| Crystal | Symmetry | Functional | Result |
|---|---|---|---|
| Ba3ZnB5O10(PO4) | Pmn21 | DFT-r2SCAN | Ba 5p orbital occupancy per atom 5.9; occupied Ba 5p band center relative to the valence band maximum -10.39 eV; Zn 3d orbital occupancy per atom 9.9; occupied Zn 3d band center relative to the valence band maximum -3.55 eV; B 2p orbital occupancy per atom 1.1; occupied B 2p band center relative to the valence band maximum -5.02 eV |
| BaInF5 | C2/c | r2SCAN+SOC | spin-orbit-induced spin splitting in the valence band 0.00 meV; α (VB spin splitting) 0.00 eV Å; conduction-band spin splitting 0.00 meV; spin-splitting coefficient α for conduction electrons 0.00 eV Å |
| hexagonal ScBe$_{5}$ | P6/mmm, hexagonal | DFT-r2SCAN | bulk modulus B 111 GPa |
| cubic Am$_{2}$Sn$_{2}$O$_{7}$ | Fd$\bar{3}$m, cubic | DFT-r2SCAN | ⟨V$_{Bader}$⟩(Am) 17.4 Å3; ⟨V$_{Bader}$⟩(Sn) 10.1 Å3; ⟨V$_{Bader}$⟩(O) 13.2 Å3 |
| Nb2MoIr | P4/mmm | DFT-r2SCAN | EFG V$_{zz}$ (Nb) 1.07 ×10²¹ V/m²; EFG asymmetry (Nb) 0.00; magnitude of C$_{Q}$(Nb) 8.29 MHz; highest Nb NQR frequency 1.38 MHz; EFG V$_{zz}$ (Mo) 5.28 ×10²¹ V/m²; EFG asymmetry (Mo) 0.00 |
| cubic La$_{12}$Co$_{6}$Si | Im$\bar{3}$, cubic | DFT-r2SCAN | calculated electronic band gap 0.0 eV |
| monoclinic Sr$_{3}$Ag$_{8}$Al$_{3}$ | C2/m, monoclinic | DFT-r2SCAN | atomic volume 22 A^3/atom |
| cubic NiTh$_{6}$Cl$_{15}$ | Im$\bar{3}$m, cubic | DFT-HSE06 | maximum absolute site-projected moment within Ni spheres 0.46 Bohr magnetons |
| trigonal K$_{2}$LiCrCl$_{6}$ | P$\bar{3}$m1, trigonal | r2SCAN+U+rVV10 shifted to the HSE06 gap | threshold energy for direct absorption of 1 per micrometer 4.36 eV; calculated absorption onset energy minus bandgap 0.26 eV; threshold energy for direct absorption of 10 per micrometer 4.62 eV; direct absorption coefficient at 589 nm 0.00 per μm; ideal solar conversion efficiency of a 0.5 micron thick PV cell without phonon-assisted absorption 0.0 % |
| tetragonal Nb$_{4}$Rh$_{5}$Zn | P4/mmm, tetragonal | DFT-r2SCAN | unscreened Drude plasma energy 6.44 eV; minimum unscreened plasma energy over polarizations 5.76 eV; lowest plasmon energy 10.22 eV; quasi-static Q$_{LSPR}$ (−ε$_{1}$/ε$_{2}$) at 633 nm 0.04; percentage of solar radiation absorbed by an opaque slab 34 %; VLT (10 nm film) 14 % |
| Rb3NiO3 | Cmcm | r2SCAN+U shifted to the HSE06 gap | long-wavelength index of refraction 1.77; electronic dielectric constant 3.14; n at 589 nm 1.86; long-wavelength birefringence 0.291; refractive-index anisotropy at 589 nm 0.400; Abbe's number 8.0 |
| trigonal YbCd$_{2}$Sb$_{2}$ | P$\bar{3}$m1, trigonal | r2SCAN+rVV10 | density of states at the Fermi energy 0.17 per eV per atom |
| hexagonal Mg$_{2}$Zn | P6$_{2}$22, hexagonal | DFT-r2SCAN | ratio of absorption cross-section to particle volume for a small sphere suspended in water at wavelengths of 400 to 700 nm 7.0 μm²/μm³; ratio of absorption cross-section to particle volume for a small sphere suspended in water at wavelengths of 700 to 1350 nm 1.5 μm²/μm³ |
| Sc6BiP2S3 | C2/m | DFT-r2SCAN | ratio of absorption cross-section to particle volume for a small sphere suspended in water at wavelengths of 400 to 700 nm 15 μm²/μm³; ratio of absorption cross-section to particle volume for a small sphere suspended in water at wavelengths of 700 to 1350 nm 14 μm²/μm³ |
| SrSmInBr6 | P-31c | r2SCAN+rVV10 | Sm 5d orbital occupancy per atom 1.7; In 5s orbital occupancy per atom 2.0; occupied In 5s band center relative to the valence band maximum -2.26 eV; In 5p orbital occupancy per atom 0.8; Br 4p orbital occupancy per atom 5.5; occupied Br 4p band center relative to the valence band maximum -2.44 eV |
| Cu4(PO4)3 | C2/c | DFT-r2SCAN | calculated electronic band gap 0.0 eV |